DFT results

| Compound | Symmetry | Case | Method | Result |
|---|---|---|---|---|
| hexagonal WHfSe₂Te₂ | P6̄m2 | keeping the WMoSe₂Te₂ lattice | rev-vdW-DF2 | mean distance to the nearest neighbour 2.723 Å; mean distance from the Hf site to its 6 nearest neighbours 2.881 Å |
| cubic Si₅Ge₃ | P4̄3m | +2.4% biaxial (111) strain at constant perpendicular cell length | GGA-PBE | mean distance to the nearest neighbour 2.423 Å; shortest distance from Ge to its first shell of neighbours 2.437 Å; longest distance from Ge to its first shell of neighbours 2.466 Å |
| monoclinic CrFeAlSb | P2₁ | uniaxial strain ∥ [001]: +2%, transverse dimensions constant | GGA-PBE | mean distance to the nearest neighbour 2.554 Å; shortest distance from Cr to its first shell of neighbours 2.619 Å; longest distance from Cr to its first shell of neighbours 3.178 Å |
| rhombohedral TiSiC₂ | R3m | keeping the HfSiC₂ lattice | GGA-PBEsol | mean distance to the nearest neighbour 2.002 Å; mean distance from the Ti site to its 4 nearest neighbours 2.083 Å |
| Zr3Mo2N5 | R-3m | -1.5% biaxial strain in the (0001) plane, other dimensions held | GGA-PBEsol | mean distance to the nearest neighbour 2.190 Å; shortest distance from Mo to its first shell of neighbours 2.170 Å; longest distance from Mo to its first shell of neighbours 2.170 Å |
| cubic Y₄ZnAs₄O | P4̄3m | keeping the Y₄ZnP₄O lattice | GGA-PBEsol | mean distance to the nearest neighbour 2.284 Å; mean distance from the As site to its first shell of neighbours 2.348 Å |
| W2Si3C5 | R3m | +2% uniaxial strain along [0001], other dimensions held | GGA-PBEsol | mean distance to the nearest neighbour 1.938 Å; shortest distance from C to its first shell of neighbours 1.891 Å; longest distance from C to its first shell of neighbours 2.130 Å |
| AlBSb₂ | - | 2D sheet | GGA-PBEsol | mean distance to the nearest neighbour 2.256 Å; height between the outermost atoms 0.000 Å; lattice constant a 3.989 Å; lattice constant b 7.187 Å; mean distance from the Sb site to its first shell of neighbours 2.201 Å |
| Ru3O | P-31c | on the lattice of Mo3O | GGA-PBEsol | mean distance to the nearest neighbour 2.223 Å; mean distance from the Ru site to its 2 nearest neighbours 2.253 Å |
| orthorhombic Co₃Ni₂Si₁₀ | Immm | uniaxial strain ∥ [100]: +2.4%, transverse dimensions constant | GGA-PBE | mean distance to the nearest neighbour 2.315 Å; shortest distance from Ni to its first shell of neighbours 2.352 Å; longest distance from Ni to its first shell of neighbours 2.388 Å |
| monoclinic Pb₃Ge₇ | Cm | keeping the Sn₃Ge₇ lattice | GGA-PBE | mean distance to the nearest neighbour 2.545 Å; mean distance from the Pb site to its 4 nearest neighbours 2.816 Å |
| orthorhombic Pb₂SnTiO₆ | Amm2 | +1% biaxial (001) strain at constant perpendicular cell length | GGA-PBEsol | mean distance to the nearest neighbour 2.050 Å; shortest distance from Ti to its first shell of neighbours 1.789 Å; longest distance from Ti to its first shell of neighbours 2.263 Å |
| MgScGaO4 | R3m | +1.6% biaxial strain in the (0001) plane, other dimensions held | GGA-PBEsol | mean distance to the nearest neighbour 1.991 Å; shortest distance from Ga to its first shell of neighbours 1.931 Å; longest distance from Ga to its first shell of neighbours 1.970 Å |
| Sc2AlInN4 | Pmm2 | -2.4% biaxial strain in the (001) plane, other dimensions held | GGA-PBEsol | mean distance to the nearest neighbour 2.134 Å; shortest distance from N to its first shell of neighbours 2.092 Å; longest distance from N to its first shell of neighbours 2.309 Å |
| monoclinic CoPdSi₂ | P2₁/m | +2.4% shear deformation between [100] and [010] | GGA-PBE | mean distance to the nearest neighbour 2.321 Å; shortest distance from Pd to its first shell of neighbours 2.438 Å; longest distance from Pd to its first shell of neighbours 2.900 Å |
| ε-Cu3Sn | Pmmn | +1.5% biaxial strain in the (001) plane, other dimensions held | DFT-LDA | mean distance to the nearest neighbour 2.583 Å; shortest distance from Cu to its first shell of neighbours 2.545 Å; longest distance from Cu to its first shell of neighbours 2.947 Å |